DFT results

GGA-PBEsol gives Ga4Lu2Mn3Ni (#21) (remark: not the ground state) a net spin moment of 0.72 μB per atom.

LDA predicts that HfV3S3Se5 (Pm) has a net spin moment of 0.20 μB per atom.

r²SCAN predicts that F6GaV (#148) (+0.75% equibiaxial strain in (0001)) has a net spin moment of 0.25 μB per atom.

GGA-PBEsol gives Ba3RhO6 (C2/m) (remark: not the ground state) a net spin moment of 0.29 μB per atom.

LDA gives F6NaRu (#148) (biaxially strained by +1% in the (0001) plane, cell otherwise fixed) a net spin moment of 0.38 μB per atom.

PBEsol+SOC gives MnV4W (F-43m) a net spin moment of 0.28 μB per atom.

HSE06 gives CoMn (#221) a net spin moment of 2.85 μB per atom.

r²SCAN gives Cl2F2V (#13) (under an applied pressure of 1.5 GPa) a net spin moment of 0.20 μB per atom.